KTaO$_{3}$ (perovskite, 8 f.u. cell, 1 Na in place of K) (stress-free, space group Pm-3m) was studied in r2SCAN+rVV10 (remark: not checked against measurements), where its mean bond length of K equals 2.814 Å, its shortest bond of K equals 2.805 Å, its effective coordination number of K equals 12.0, its largest displacement of K from its ideal site equals 0.00 Å, its mean bond length of Na equals 2.793 Å and its shortest bond of Na equals 2.793 Å.